DFT results

According to rMS-RPBEl, Ni₂BiSbO₈ (#44) has a N(E) within ~0.4 eV of EF of 0.117 states/eV per atom, a spin polarization near the Fermi level of 83.71 % and a maximum local spin moment of 1.003 μB. At the DFT (r2SCAN) level, a neutral Va_{Cu} center (site 1 of 2) in La₄Cu₃S₄O₄ (#42) (supercell of 30 atoms) shows a N(E) within ~0.4 eV of EF of 0.439 states/eV per atom.